{"formula": "BrCsI2Pb", "sg": "Pmmm", "case": "P21/m symmetry prior to optimization", "xc": "PET-OMat-S+D3(BJ) (machine-learned potential)", "energy relative to the Pmmm structure [meV/atom]": 0.00}